α-cristobalite SiO2(101) with 4.9 single silanols per nm², reaction La-O-H* + LaCp3 → La-O-La(C5H5)2* + CpH (next cycle's ligand exchange; following O-H* + LaCp3 → O-La(C5H5)2* + CpH and then O-La(C5H5)2* + H2O → O-La(C5H5)(OH)* + CpH and then O-La(C5H5)(OH)* + H2O → O-La(OH)2* + CpH; the grafted La is bonded to two O and two OH of the surface), 1.63 nm² cell by transition-state theory on HSE06-D3(BJ)//r²SCAN+rVV10 (remark: r2SCAN+rVV10 missed its lab check on barriers; a higher saddle may lie on the way; the reference surface relaxed to a lower form; the starting fragment isn't quite the equation's) -> log10(kf/s⁻¹) at 100 °C starting from the adsorbed pre-reaction complex 2.3, log10(kf/s⁻¹) at 200 °C starting from the adsorbed pre-reaction complex 4.6, log10(kf/s⁻¹) at 300 °C starting from the adsorbed pre-reaction complex 6.0, log10(kf/s⁻¹) at 400 °C starting from the adsorbed pre-reaction complex 7.1